Calculations on the etch step (*N)3Si(OH) + H2O(g) → (*N)2Si(OH)2 + *NH (H2O breaking the Si-N back bond) on a-Si$_3$N$_4$ with 4.3 NH$_2$/nm² and 4.3 NH/nm² (attack on the 1.79 Å bond of the Si with pre-reaction bonds to O (1.65 Å) and N (1.73, 1.78, 1.79 Å), in a cell of 1.16 nm²) with HSE06-D3(BJ)//r2SCAN+rVV10 (remark: its edge-sharing tetrahedra may be unusually reactive; one patch of a glass that a learned potential made; one site of one small amorphous model; the surface is metastable, as it has a lower form) yield a calculated E$_{gap}$ (thin slab, incl. surface states, products adsorbed) of 4.33 eV.
With r2SCAN+rVV10, we obtain for a gain peak (mostly the symmetric C-H stretch of CH3 bonded to C) in the infrared difference spectrum (after less before, reacting groups only, field normal to the surface, 20 cm-1 line width) of the step O-H* + Hf(OiPr)4 → O-Hf(OiPr)3* + iPrOH on hydroxylated α-cristobalite SiO$_2$(101) (single silanols, 4.9 OH/nm²) (slab model with a cell area of 1.6 nm²) (remark: such values missed their lab check in r2SCAN+rVV10; the product may have lower forms) a band position (harmonic approximation) of 3014 cm^-1.
Calculations on an N atom (bonded to O and Co) of intact adsorbed Co(CO)3(NO) on clean Ir(111) (at a coverage of 0.98/nm²) with PBEsol ΔSCF on r2SCAN+rVV10 geometries (remark: not checked against measurements; at best metastable, as a reacted form is lower) yield a N 1s BE shift (adsorbate-free surface WF added, ref. N bound to O and Co in Co(CO)$_3$(NO) gas) of -2.43 eV.
Calculations on the reaction Rh(CH2CHCHCH2)(Cp)* → Rh(cyclo[CCHCHCHCH])(CH2CHCHCH2)* + H* on Rh(211) precovered with 1.7 (Cp) per nm² (periodic surface cell of 1.78 square nanometres) with rev-vdW-DF2 (remark: this method missed its lab check on clean surfaces' barriers; the layer rearranges into a higher form than its reference, and a lower one may exist; the search may have missed a lower arrangement of the layer) yield a barrier height from the adsorbed reactant to the transition state of 0.45 eV, a TS energy vs. gas-phase reactant of -2.28 eV and a change in transition-state energy from the clean surface, with both energies relative to the gas of 1.05 eV.
Calculations on an O atom (bonded to 3 In and 1 Zn; 3.39 Å from the defect) at an O vacancy holding one H (charge +1; as H on metal; the missing O was bonded to 4 In; nearest metals In at 2.0 Å, In at 2.2 Å, In at 2.2 Å, In at 2.3 Å and Ga at 3.3 Å) in amorphous multicomponent oxide with In, Ga and Zn cations in a mole ratio of 3:2:1 with r2SCAN (remark: such values missed their lab check; a learned potential made the glass; the sign means little, as η is near 1) yield a C_Q (e²qQ/h) of ¹⁷O of -1.26 MHz and an electric-field-gradient (EFG) asymmetry η of 0.96.
With HSE06, we obtain for the complex formed by substitutional La on the Hf site and H in an interstitial position in hafnium(IV) silicate in I4$_1$/amd (charge -1, spin 1/2, about C1 symmetry, nucleus: Hf with 8 O at 2.10 to 2.40 Å, 4.07 Å from the atom with the most spin) (remark: this charge is never the stable one) an integrated spin magnetization in the atom's Voronoi volume of 0.010 electrons, a s-projected spin magnetization within the atom's PAW sphere of 0.001 electrons, a local p-channel spin population (PAW-sphere projection) of 0.001 electrons and an atomic d spin population ρ$_d$ (PAW sphere) of 0.010 electrons.
Calculations on the conversion of HF + SiF$_3$(SiH(SiH$_3$)$_2$) to SiF$_4$ + SiH$_2$(SiH$_3$)$_2$ in water (in pure water, 1 M undissociated molecules, continuum solvation only) with r2SCAN-D4/SMD//B3LYP-D4 (remark: checked against only a few measurements; the continuum hydrates HF too weakly) yield a free-energy change ΔG from reactants to products at 25 °C of -124.6 kJ mol⁻¹.
Calculations on Au migration by the vacancy mechanism in NbC in Fm-3m (on C's site, paired with a vacancy of C) with optB86b-vdW on r2SCAN geometries (remark: the same calculation in r2SCAN missed its lab check) yield a diffusion activation energy at constant vacancy concentration of 3.32 eV.
With HSE06 ΔSCF on r2SCAN+rVV10 geometries, we obtain for a surface O atom (bonded to Ti, and to Al of the adsorbate; 0.2 Å below the adsorbate-free surface's top heavy atom) beside the adsorbed product of the step O-H* + AlCl3 → O-AlCl2* + HCl on hydroxylated anatase TiO2(001), with 4.7 terminal OH per nm² (coverage 0.78 per nm²) (remark: its lab check passed, but had no case like this; the real surface's full reconstruction is left out; the product may have lower forms) an E$_B$(O 1s) (adsorbate-free surface E$_{vac}$ = 0, calibrated to one experimental line) of 535.69 eV and an O 1s binding energy shift relative to the substrate peak of -0.07 eV.
Calculations on the TiN/o-HfO$_2$/TiN stack in short circuit ((001)-oriented Pca2_1 film, Ti-terminated (111) electrodes) (8 cation planes thick, rock-salt TiN strained to fit the film, abrupt single-domain model, polarization counted from cubic fluorite, with 1/2 O added and 1/2 H added for each outermost cation at its top interface, polarized away from the top interface, at the interface that the polarization points toward) with r2SCAN+rVV10 (remark: not checked against measurements) yield a surface density of contacts between the film's O and the electrode's Ti of 12.7 per nm², a min. contact length (film O to electrode Ti) of 1.97 Å, a mean contact distance d(O_film–Ti_electrode) of 2.12 Å, a surface density of contacts between the film's Hf and the electrode's Ti of 28.0 per nm², a min. contact length (film Hf to electrode Ti) of 2.84 Å and a mean contact distance d(Hf_film–Ti_electrode) of 3.30 Å.
Calculations on Si–O bond cleavage in SiF$_3$-OSiH$_3$ (a cluster model of SiO$_2$) by OH⁻ in aqueous solution (6 added explicit waters, c(etchant) = 1 mol/L, along the associative path) with r2SCAN-D4/SMD//B3LYP-D4 (remark: this method missed its lab check) yield an effective activation Gibbs energy at 25 °C (maximum rise above the lowest preceding minimum, reactants included) of 42.6 kJ mol⁻¹ and a lg(k/s⁻¹) per bond from Eyring theory at 25 °C and c(etchant) = 1 mol/L of 5.3.
Calculations on B diffusion along the Σ5 (001) twist grain boundary in bcc Mo with RPBE (remark: the same calculation in r2SCAN missed its lab check) yield a substitutional B energy relative to the most stable B site there of 0.95 eV and an E(B_i) − E(most stable B state there) of 0.00 eV.
With r2SCAN, we obtain for a C dangling bond (backed by three Si) with added SH near the interface of Al2O3 on 4H-SiC(0001) (at a depth of 1.1 Å in 4H-SiC, measured from interface 2 between its C face (000$\bar{1}$) and Al$_2$O$_3$) (remark: one site in one model; shallow levels aren't counted; a lower structure may be missing; the passivant also bonds to other atoms; the passivant doesn't stay bonded at the defect; the defect moves or rebonds away from this site; a nearby site is lower; a lower state of another sort isn't counted; its depth differs with its charge) a q(E$_F$ = E$_{VBM}$), 4H-SiC of 0.00 e and a defect charge state with the Fermi level at the conduction band edge of 4H-SiC of -2 e.
With HISS, we obtain for the complex formed by substitutional Cl on the C site and F in an interstitial position in 4H-carborundum (hexagonal C site, spin moment 1 μB in charge state +1 and 0 μB in charge state 0) (remark: this method missed its lab check) a donor level (+1/0) above E$_v$ of 2.94 eV and a donor level (+1/0) below E$_c$ of 0.74 eV.
With rev-vdW-DF2, we obtain for the transition state for S diffusion into Si/Ti-terminated TiSi(210) (axes b < c < a, 1.0 S atoms/nm², between its most stable site on the surface and that up to 2.15 Å deep) (remark: the saddle leads to a state with a displaced host atom) a S vib. freq. (fixed host, lower of 2 modes ⊥ to path) of 334 cm^-1 and a higher of the two S vibrational frequencies perpendicular to the path (host atoms fixed) of 444 cm^-1.
With PBEsol on r2SCAN geometries, we obtain for Y impurity in rhodium monosilicide in Pnma (chemical-potential range limited by precipitation of the pure elements or by vacancies forming spontaneously, without other compounds as competing phases) (remark: the same calculation in r2SCAN missed its lab check; may not be converged with the cell's size; this route is in doubt) an equilibrium activation energy for diffusion by the Rh vacancy mechanism, relative to its most stable site (Rh-rich limit) of 6.20 eV and a Si-rich equilibrium activation enthalpy of diffusion via V_Rh, with its most stable site as the zero of energy of 2.16 eV.